crystal, system, theory, remark, adsorption energy before reaction (negative if bound) [eV], reaction energy (from the separated reactants to the separated products) [eV], "reaction energy (from the separated reactants to the adsorbed products, before desorption) [eV]", desorption energy of the gaseous product [eV]
"Si(100)-(2×1), with one NH2 and one H on each dimer, and every NH2 on the same side of the row", "reaction N-H* + SiMe3(NMe2) → N-SiMe3* + HNMe2 (first ligand exchange), 1.18 nm² cell", ωB97M-V//r2SCAN+rVV10 with a CCSD(T) cluster correction, not checked against measurements, -0.54, -0.40, -0.84, 0.44